Calculated properties

zinc-blende Ge0.5Si0.5, Rh_{Si}, ordered model, neutral, 1 unpaired electron by r²SCAN (remark: rough, as its electronic state depends on the k-points) → Rh self-force constant along the softest principal axis 13.2 eV/Å², on-site force constant of Rh along the intermediate principal axis 13.2 eV/Å², on-site IFC of Rh (stiffest axis) 15.3 eV/Å²